hexagonal NbCu₂ (#194), (10-10)-oriented surface, 4.2-Å-thick slab; HSE06; DOS near E_F (about ±0.2 eV): 0.287 states/eV per atom
tetragonal LaPt₃B (#99); r2SCAN; DOS near E_F (about ±0.4 eV): 0.166 states/eV per atom
triclinic Ta₃S₅ (#1); HSE06; theoretical E_LUMO − E_HOMO: 0.102 eV
tetragonal Sc₄AsSe₄ (#87), (110)-oriented surface, 12.0-Å-thick slab; r2SCAN; work function: 3.75 eV